YScO3 (#74) was studied in HSE06+BSE, where its n at 589 nm including e–h interaction equals 2.157.
YZrP2 (R-3m) was studied in rMS-RPBEl, where its electronic DOS in a window of about ±0.2 eV centered on the Fermi energy equals 0.379 states/eV per atom and its average electron speed at the Fermi level equals 6.361 10⁵ m/s.
ordered Ga2.5Al0.5As2Bi (#156) was studied in PET-OMAD-S (machine-learned potential), where its formation energy from the elements equals -0.1 eV per atom.
Within TM, RuNiRh (#107) is found to have a formation energy from the elements of 0.1 eV per atom.
Ba3Sr3Te2Se4 (C2) was studied in MACE-MPA-0+D3(BJ) (machine-learned potential), where its formation energy from the elements equals -2.0 eV per atom.
Within WC, Hf2Ta3Pt (#166) (keeping the Hf2V3Pt lattice) is found to have an electronic DOS in a window of about ±0.2 eV centered on the Fermi energy of 0.603 states/eV per atom.
FePt2Ni (#123) (under uniaxial strain of -2.25% in the [001] direction) was studied in DFT-r2SCAN, where its net magnetization equals 1.3 μB/atom.
ordered Rb2S0.5Se0.5 (#123) was studied in DFT-PBEsol, where its formation energy from the elements equals -1.0 eV per atom.
CsRb2Ir3Se6 (#8) was studied in mBJ, where its computed E_gap equals 1.6 eV.
Within MACE-MPA-0 (machine-learned potential), AuZn2Al6 (P-62m) is found to have a Hill-averaged shear modulus G_H of 15.12 GPa, a Young's modulus (Voigt–Reuss–Hill average) of 42.44 GPa, a second-order elastic constant C11 of 106.6 GPa, a second-order elastic constant C12 of 60.30 GPa, a second-order elastic constant C13 of 68.44 GPa and a second-order elastic constant C33 of 71.23 GPa.
HfNbCN (#123) was studied in LAK, where its average volume per atom equals 12 Å^3/atom.
Co2RhAl (#123) was studied in DFT-HSE06, where its average volume per atom equals 13 Å^3/atom.
Within DFT-PBEsol, wurtzite MgTe (P63mc) (remark: doubtful: two programs disagree under PBEsol) is found to have a lattice thermal conductivity in the c direction at 300 K of 9.214 W m-1 K-1.
Within DFT-HSE06, ordered In0.2Al0.8Sb0.8P0.2 (#8) is found to have a computed E_gap of 1.3 eV.
ordered HfS0.75Se0.5Te0.75 (#156) was studied in SCAN (remark: doubtful: it includes the strain energy of another functional's geometry), where its formation energy from the elements equals -1.1 eV per atom.
TaC (#189) (keeping the TaN lattice) was studied in optB86b-vdW, where its electronic DOS in a window of about ±0.2 eV centered on the Fermi energy equals 0.668 states/eV per atom.